Simulation summary

* triclinic P2SbSe3Y6 [P-1, triclinic], C atom occupying a P lattice site (C_P), 1 in 6: hybrid DFT (HSE06) (remark: doubtful: it includes the strain energy of another functional's geometry) substitutional energy 2.8 eV
* tetragonal AgAl2CuSe4(100) surface [I-42m, tetragonal], 5.6 Å film: DFT (PBEsol) CBM depth below vacuum 4.8 eV
* L12 Al3Zr, Ta atom occupying a Zr lattice site (Ta_Zr), 1 in 8: MS0 (remark: doubtful: it includes the strain energy of another functional's geometry) substitutional energy 1.4 eV
* orthorhombic Cu3Pd4Pt [Pmma, orthorhombic], neutral vacant Cu site (Vac_Cu) (site 1 of 3), 32-atom cell: DFT (r2SCAN) mean radial displacement of the defect's first coordination shell (positive outward) -0.017 Å, maximum host-atom displacement 0.056 Å
* AuIn2Pd, (110) surface slab, about 12 Å thick, with Ag for the outermost In: DFT (PBEsol) DOS within ~0.2 eV of E_F 0.322 states/eV per atom
* HfSbS4 [C2/m], sheet, 2 layers: rVV10 DOS within ~0.2 eV of E_F 0.332 states/eV per atom
* cubic CSb2Ti6(111) surface [Fm-3m, cubic], 14.3 Å film: DFT (LDA) DOS within ~0.2 eV of E_F 1.119 states/eV per atom
* L12 NbRu3 [Pm-3m, cubic], Li atom occupying a Ru lattice site (Li_Ru), 1 in 24: hybrid DFT (HSE06) DOS within ~0.4 eV of E_F 0.800 states/eV per atom
* monoclinic CdFO2Sb [P2_1/m, monoclinic], two-dimensional (2D) nanosheet, 1 layer: rVV10 calculated band gap E_g 2.3 eV
* orthorhombic S2Sc2Se [Immm, orthorhombic], Y atom occupying a Sc lattice site (Y_Sc), 1 in 18: hybrid DFT (HSE06) cell length a 3.774 Å, unit cell dimension b 5.119 Å, lattice parameter c 11.95 Å, mean distance between the dopant and its 6 nearest neighbours 2.711 Å, relative change in volume per atom 1.175 %
* ordered Hf0.5Ti0.5VSe4, neutral Hf-on-vanadium antisite defect (Hf_V) in a sheet, 36-atom cell: DFT (r2SCAN) DOS within ~0.4 eV of E_F 0.357 states/eV per atom
* monoclinic HfO8SiTi2 [P2, monoclinic], neutral vacant Ti site (Vac_Ti) (site 1 of 2), 24-atom cell: DD-r2SCANH (remark: doubtful) calculated largest energy gap near the Fermi level 1.840 eV